r²SCAN gives the Mg_In defect in rhombohedral GaInZnO₄ (space group R3m) (ordered host, defect in charge state +1) a d(Mg–O) for the 6th nearest O atom of 2.19 Å and a spring constant along the line from magnesium to the 6th closest oxygen atom of 0.4 eV/Å².

GGA-PBEsol gives the Mg_Hf defect in baddeleyite-type HfO₂ (in the q = -2 charge state) a nearest-neighbor Mg–O distance of 2.02 Å, a bond-stretching force constant k between Mg and its nearest O neighbor of 3.3 eV/Å², a separation of magnesium from its 2nd nearest neighbouring oxygen atom of 2.07 Å, a Mg–O stretching force constant for the 2nd nearest O atom of 1.9 eV/Å², a distance between Mg and its 3rd closest O neighbor of 2.14 Å and a Mg–O stretching force constant for the 3rd nearest O atom of 0.7 eV/Å².

HSE predicts that Mg on Zn's site in wurtzite ZnO (space group P63mc) (neutral) has a Mg–O distance to the 3 nearest O neighbors of 1.96 Å, a force constant k of the Mg–O stretch (3 nearest O atoms) of 6.4 eV/Å², a d(Mg–O) for the 4th nearest O atom of 1.98 Å and a spring constant along the line from magnesium to the 4th closest oxygen atom of 5.9 eV/Å².